Calculated properties

## Ti4SiBi2, (101) film, about 9 Å thick (on the ordered crystal's own axes), with Sc for the outermost Ti
r2SCAN meta-GGA results
net spin moment: 0.51 μB/atom

## (001) CuSn2 surface (Pnma), 11.7 Å thin film
HSE06 hybrid DFT results
calculated band gap Eg: 0.00 eV

## CuIn2Bi2 (C2/c)
HSE06 hybrid DFT results
electronic density of states near the Fermi level (within about 0.4 eV): 0.342 states/eV per atom

## Ti6V2CN3 (Cm), substitutional P on the N site (site 2 of 3), P doping level: 11.1%
r2SCAN meta-GGA results
unit-cell parameter a: 9.783 Å
b-axis lattice constant: 4.086 Å
unit-cell parameter c: 8.493 Å
average nearest-neighbor distance at the 6-coordinate dopant site: 2.246 Å
ΔV_atom/V_atom: 3.472 %